Computed values

At the HSE06 level, an arsenic dangling bond with two Ga neighbours and one Al neighbour plus an added F atom, near an Al$_{2}$O$_{3}$/GaAs(001) (As-terminated) interface (in GaAs, 1.0 Å from the lower As-terminated GaAs(001)/Al$_{2}$O$_{3}$ interface (no. 2)) (remark: one site in one model; the passivant doesn't stay bonded at the defect; the defect moves or rebonds away from this site; this method missed its lab check) shows an isotropic 75As hyperfine splitting constant of the atom bearing the most spin density, in the -1 charge state of 89.4 MHz.